## Ba2ZrHfO6 (P4/mmm, #123), on the lattice of Ba2ZrTiO6
PBE results
computed smallest direct gap: 3.564 eV

## Ga2BAsSb2 (P3m1)
PBEsol results
remark: doubtful
density of states within about 0.2 eV of the Fermi level: 0.035 states/eV per atom

## PbTiO2Te (Pmm2, #25)
PBE results
density of states within about 0.2 eV of the Fermi level: 0.107 states/eV per atom

## TiBiFe2O6 (R3, #146)
SevenNet-l3i5 (machine-learned potential) results
bulk modulus: 131 GPa

## TiCl4 (P2/c, #13), -0.8% biaxial strain in the (001) plane
rev-vdW-DF2 results
energy relative to the unstrained cell: 0.259 meV/atom
mean in-plane stress, positive in tension: -0.225 GPa

## LiAgP2S6 (C2), -1% biaxial strain in the (010) plane
GLLB-SC results
remark: doubtful
hole mass (harmonic mean over directions): 1.018 m_e

## GdIr2B2 (Fddd, #70)
PBE+U results
energy of formation: -0.7 eV/atom

## MnP-type IrSi (Pnma, #62)
PBEsol results
density of states within about 0.2 eV of the Fermi level: 0.392 states/eV per atom

## TaMoC2 (P4/mmm, #123)
PBEsol results
bulk modulus: 350 GPa

## ScY3O6 (P-3m1, #164)
r2SCAN+rVV10 results
remark: doubtful
hole mass (harmonic mean over directions): 2.392 m_e

## TiWO5 (Amm2, #38), -1.6% uniaxial strain along [010]
LDA results
density of states within about 0.2 eV of the Fermi level: 0.094 states/eV per atom
energy relative to the unstrained cell: 3.425 meV/atom
uniaxial stress, positive in tension: -5.052 GPa

## Al2PSb (R3m)
PBE results
mean electron mass: 0.15 m_e